Simulation summary

Formula, Symmetry, System, Functional, Remark, Result
a-InGaZnO (In:Ga:Zn = 5:1:6), -, "In atom (neighbours O at 2.00, 2.04, 2.06 and 2.18 Å; nearest metal In at 3.30 Å; 2.56 Å from the defect) at interstitial H (charge +1; as a hydroxyl; nearest metals Zn at 2.4 Å, Zn at 2.4 Å, In at 2.6 Å, Ga at 2.7 Å and In at 2.9 Å)", HSE06 ΔSCF on r2SCAN geometries, "not checked against measurements; a learned potential made the glass; without the cell's charged background, about 0.2 eV higher per unit of positive charge", "EB(In 3d) − ⟨EB(In 3d, defect-free film)⟩ 0.53 eV"
"dehydrated amorphous SiO₂ with strained, exposed Si sites and 1.4 free OH/nm²", -, "O atom (bonded to C and Si; one of 3 alike) of intact adsorbed Si(OEt)4, adsorbed at a surface density of 0.69 × 10¹⁴ per cm²", r2SCAN ΔSCF on r2SCAN+rVV10 geometries, "not checked against measurements; one small patch, and a learned potential made the glass; the surface is metastable, as it has a lower form; at best metastable, as a reacted form is lower", ΔEB(O 1s) relative to O bound to C and Si in gaseous Si(OC₂H₅)₄ 1.15 eV; initial-state part of the O 1s shift (relative to O bonded to C and Si in gaseous Si(OEt)4) 1.71 eV; final-state (screening) part of the O 1s shift (relative to O bonded to C and Si in gaseous Si(OEt)4) -0.56 eV
atomic Al adsorbed on Rh(111) precovered with 11.9 Al per nm², -, 1.01 nm² cell, r2SCAN+rVV10//rev-vdW-DF2, "the same calculation in rev-vdW-DF2 missed its lab check on clean surfaces; the surface itself rearranges; the layer rearranges into a higher form than its reference, and a lower one may exist; the search may have missed a lower arrangement of the layer; the slab's lower magnetic state isn't used", formation energy relative to Al(s) -0.87 eV; ΔΔE_ads vs. clean surface (positive = weaker binding) 0.20 eV
polar orthorhombic HfO₂, Pca2₁, "substitutional tantalum on the hafnium site paired with substitutional yttrium on the hafnium site, charge +1, spin 1/2, about C1 symmetry, nucleus: Hf with 7 O at 2.05 to 2.21 Å, 2.15 Å from the atom with the most spin", r2SCAN on HSE06 geometries, the electron may be partly the host's own; the isotropic part lacks core polarization, isotropic component of the ¹⁷⁷Hf hyperfine tensor -19.2 MHz; dipolar ¹⁷⁷Hf hyperfine coupling constant T (A∥ = a_iso + 2T) 0.58 MHz